First-principles data

Formula	Case	Method	Remark	Result
otherwise H-saturated Si(110) surface	band of the symmetric Si-H stretch of SiH3 bonded to Ge (one mode per cell) at the reacting site before the step SiH3* → SiH* + H2(g) (at two bonded surface atoms (Ge-SiH3 and Ge-H)), lateral cell size 1.3 nm²	r²SCAN+rVV10	not checked against measurements; this method's intensities are noisy on Si and Ge, and weak ones by twofold or more	IIR per cell (E ⊥ surface) 30 km/mol
amorphous SiO2 with 4.1 OH per nm²	band of the bend of OH bonded to Si (mixed with the motion of the slab's own bonds; Si-O stretch of OH bonded to Si; the 2nd highest in wavenumber of 3 such; one mode per cell) at the reacting site after the step O-H* + SiMe3Cl → O-SiMe3* + HCl, 1.5 nm² cell	r²SCAN+rVV10	not checked against measurements; one small patch, and a learned potential made the glass; the product may have lower forms	IIR per cell (E ⊥ surface) 0.1 km/mol
β-Si3N4(0001) with 6.0 NH2/nm² and 6.0 NH/nm²	band of the scissor of NH2 bonded to Si (one mode per cell) at the reacting site before the step N-H* + SiH2I2 → N-SiH2I* + HI, lateral cell size 1.5 nm²	PBEsol	not checked against measurements; rough, from few k-points	absolute IR intensity A per cell (E ∥ surface, both directions summed) 6.0 km/mol